Computed values

crystal  space group  functional  remark  result  expt.
pyrochlore Gd2Ti2O7  -  HSE06  -  calculated minimum direct band gap 4.49 eV  band gap = 3.5 eV (cubic pyrochlore)
Pb3SnTe4  No. 221  HSE06  -  calculated minimum direct band gap 0.36 eV  -
Cs3Li2Cl5  No. 44  HSE06  -  calculated minimum direct band gap 6.73 eV  -
Na6(PO4)2·H2O  No. 15  HSE06  -  calculated minimum direct band gap 6.57 eV  -
SrGa4O7  No. 15  HSE06  -  calculated minimum direct band gap 4.36 eV  -
Zn2Sn2SbAs3  C2  r2SCAN+rVV10  -  calculated minimum direct band gap 0.14 eV  -
K2Pb2Se3  C2/c  HSE06  -  calculated minimum direct band gap 2.02 eV  -
BaCaTe4  P4/nbm  HSE06  -  calculated minimum direct band gap 1.55 eV  -
Ba2TiS4  Pnma  HSE06  -  calculated minimum direct band gap 2.95 eV  -
CuPN2  No. 122  r2SCANh  -  calculated minimum direct band gap 3.31 eV; ρ_calc 5.34 g/cc; energy relative to competing phases -18 meV atom⁻¹  -
MgHgTe2  No. 31  HSE06  -  calculated minimum direct band gap 1.37 eV  -
SmAgF4  No. 141  r²SCAN  4f levels left out  calculated minimum direct band gap 3.11 eV  -
Al2CS  No. 122  HSE06  -  calculated minimum direct band gap 2.51 eV  -
Zn2PN3  No. 36  HSE06  -  calculated minimum direct band gap 5.02 eV  -
NaSrVO4  No. 63  HSE06  -  calculated minimum direct band gap 5.29 eV  -
RbSrBO3  P63/mmc  HSE06  -  calculated minimum direct band gap 4.84 eV; calculated E_gap with SO coupling 4.84 eV  -